When Mo at the Si position in 4H-SiC (4H structure, k site of the Si sublattice, defect charge +2, 1e20 defects per cm³, BTE-RTA at 300 K, phonon-carrier scattering excluded) is calculated with r2SCAN + T-matrix and Boltzmann transport (remark: this method missed its lab check on dopants that give free carriers; the defect's scattering is probably a little low), the 50% accumulation frequency of the lattice thermal conductivity is 2.4 THz and the phonon mean free path ℓ at which the normalised accumulated κ is 50% is 1600 nm.